[DFT (PBEsol)] rhombohedral Mo₂W₃Ta₂ (R3̄m), (0001) surface, 12.9 Å slab: density of states N(E) averaged over approximately E_F ± 0.2 eV = 0.836 states/eV per atom